{"compound": "Al at the Σ7 (0001) twist boundary in hexagonal close-packed Ru", "system": "substitutional at a Ru site 3.2 Å from the GB plane, one solute per 1.33 nm²", "method": "DFT-r2SCAN", "remark": "this method missed its lab check", "segregation energy ΔE_seg from a bulk Ru substitutional site (negative if bound) [eV]": 0.09}
{"compound": "Ti(NH2)F3(ads) on TiN(100) with N/Ti termination", "method": "rev-vdW-DF2", "remark": "this method missed its lab check", "formation energy relative to Ti(s), HF(g), NH3(g) and H2(g) [eV]": -8.00}
{"compound": "the gas-phase dissociative electron attachment e⁻ + GaH3(OMe2) → GaH2(OMe2)⁻ (as loosely held pieces) + H", "method": "ωB97M-V//ωB97X-D3(BJ)", "remark": "not checked against measurements", "minimum energy thermochemically required for the reaction at 0 K [eV]": 2.61}
{"compound": "monoclinic (P21/c) HfO2 with Ti on 6.25% of the cation sites", "system": "clamped to the polar phase's (111) plane at -3% biaxial strain, in its own lowest orientation, one quasi-random Hf30Ti2O64 cell", "method": "DFT-r2SCAN", "remark": "not checked against measurements; the monoclinic phase is strongly distorted", "shortest lattice parameter of the pseudocubic cell [Å]": 5.008, "second-longest pseudocubic lattice parameter [Å]": 5.126, "largest of the three pseudocubic cell lengths [Å]": 5.335}
{"compound": "MeNH2 adsorbed on hydroxylated anatase TiO2(001), with 4.7 terminal OH per nm²", "system": "coverage 0.78 per nm², reacted: CH6N (with H from the surface, unbound)", "method": "HSE06-D3//r²SCAN+rVV10", "remark": "not checked against measurements; the real surface's reconstruction is left out; other products may be lower", "ΔE_ads, reactive, from the gas phase (exothermic < 0) [eV]": -1.15}
{"compound": "amorphous MoO3 with 4.1 OH per nm² (a model of molybdenum's native oxide)", "system": "tricarbonyl(1,3-cyclohexadiene)ruthenium adsorbed, 1.46 nm² cell, gas at 10 Pa", "method": "transition-state theory on rev-vdW-DF2//r²SCAN+rVV10", "remark": "not checked against measurements; an electron probably moves on adsorption; one patch of a glass that a learned potential made", "log10 of the equilibrium fractional coverage by the intact molecule at 250 °C, ignoring reactions": -6.5}
{"compound": "isolated Li⁰–Mn⁰ atom pair", "system": "lowest state found, referenced to the free atoms", "method": "scalar-relativistic Hartree-Fock", "remark": "not checked against measurements", "pair interaction energy at an interatomic distance of 2.2 Å [eV]": 1.006, "pair interaction energy at an interatomic distance of 2.4 Å [eV]": 0.472}
{"compound": "gas-phase dissociative electron attachment e⁻ + Rh(acac)(cod) → Rh(acac)⁻ + cod", "system": "acac: acetylacetonato, cod: 1,5-cyclooctadiene", "method": "r²SCAN-D4//ωB97X-D3(BJ)", "remark": "not checked against measurements; a ground state's spin is unsure", "minimum energy thermochemically required for the reaction at 0 K [eV]": 3.41}
{"compound": "a-In-Ga-O (cation ratio In:Ga = 1:2)", "system": "Ga atom (bonded to 4 O; 3.55 Å from the defect) at an O vacancy holding one H (charge -1; as H on metal; the missing O was bonded to 1 In and 3 Ga; nearest metals In at 2.0 Å, Ga at 2.1 Å, Ga at 2.2 Å, Ga at 2.4 Å and Ga at 3.2 Å)", "method": "DFT-r2SCAN", "remark": "such values missed their lab check; a learned potential made the glass; metals trap two of the electrons, and in HSE06 such forms are almost never as stable as charge +1", "⁷¹Ga QCC (C_Q) [MHz]": 16.5, "asymmetry ηQ of the quadrupole coupling tensor": 0.84}
{"compound": "amorphous InGaZnO4", "system": "Zn atom (bonded to 5 O; 3.69 Å from the defect) at an O vacancy holding two H (charge +2; as one H on metal and a hydroxyl; the missing O was bonded to 3 In and 1 Zn; nearest metals In at 2.0 Å, In at 2.3 Å, In at 2.4 Å, Zn at 2.4 Å and Zn at 3.0 Å)", "method": "DFT-r2SCAN", "remark": "such values missed their lab check; a learned potential made the glass", "QCC C_Q for Zn-67 [MHz]": 30.7, "asymmetry ηQ of the quadrupole coupling tensor": 0.65}
{"compound": "amorphous SiO2 with 4.1 Si-CH3 groups/nm²", "system": "reaction Ru(tmm)(CO)3 → RuC7H6O3(CH3)* (in which the surface's Si-C bond parts, with what it took from the surface in brackets; Ru(tmm)(CO)3 = tricarbonyl(trimethylenemethane)ruthenium), lateral cell area 1.45 nm², under 10 Pa of gas", "method": "transition-state theory on r²SCAN+rVV10", "remark": "this method missed its lab check on sticking probabilities; may include the release of crowding strain; one patch of a glass that a learned potential made; the saddle may be that of another motion; the slab may have a lower form; with estimated vibrations", "log10 of the net turnover frequency in s⁻¹ at 150 °C, neglecting competing reactions": -34.5, "log10 of the net turnover frequency in s⁻¹ at 250 °C, neglecting competing reactions": -27.5, "log10 of the net turnover frequency in s⁻¹ at 350 °C, neglecting competing reactions": -22.8, "log10 of the net turnover frequency in s⁻¹ at 450 °C, neglecting competing reactions": -19.3}
{"compound": "amorphous InGaZnO_x (In/Ga/Zn molar ratio 2/1/1)", "system": "In atom (bonded to 5 O; 3.81 Å from the defect) at an O vacancy (charge +2; the missing O was bonded to 3 In and 1 Zn; nearest metals In at 2.4 Å, Zn at 2.5 Å, In at 2.6 Å, In at 2.6 Å and In at 3.4 Å)", "method": "LAK on r²SCAN geometries", "remark": "such values missed their lab check, which had only other elements; a learned potential made the glass", "C_Q (e²qQ/h) of ¹¹⁵In [MHz]": -178}
{"compound": "RuAl", "space_group": "#221", "system": "Si diffusion via vacancies, replacing aluminum, with an aluminum-site vacancy as its partner", "method": "DFT-r2SCAN", "remark": "not checked against measurements; a structure wasn't relaxed in its final electronic state; the vacancy wasn't relaxed in its final electronic state", "solute–vacancy binding enthalpy at 0 K (positive when the pair is bound) [eV]": 0.01}
{"compound": "near-interfacial V_O in model 2 of an amorphous SiO2/InGaZnO4 bilayer, both layers amorphous", "system": "z = 2.3 Å into amorphous InGaZnO4, with z = 0 at interface 1", "method": "DFT-r2SCAN", "remark": "one site in one model; a metastable level in HSE06; the glass itself may hold the carrier; includes a wider rearrangement of the stack; the same calculation in HSE06 missed its lab check", "(+1/0) charge transition level above the a-InGaZnO4 VBM [eV]": 1.23}
{"compound": "P42/mnm phase of SnO2 in which tantalum substitutes for 3.12% of the tin atoms (8.6×10²⁰ dopants per cm³)", "system": "without spin-orbit coupling, periodic arrangement of neutral dopant atoms, undoped bulk r2SCAN cell dimensions", "method": "DFT-r2SCAN", "remark": "not checked against measurements", "electron–dopant scattering potential (rms matrix element × cell volume) for states 0.66 Å⁻¹ apart and 1.28 eV from the band edge [eV Å³]": 4}
{"compound": "rocksalt-structured Al0.67Sc0.33N with substitutional Lu at a cation fraction of 2.08%", "system": "relaxed lattice parameters and positions (zero stress), one Al31Sc16LuN48 SQS, no configurational averaging", "method": "HSE06 on r²SCAN+rVV10 geometries", "remark": "the same calculation in r2SCAN+rVV10 missed its lab check", "total energy relative to the wurtzite structure [meV per formula unit]": 112.4}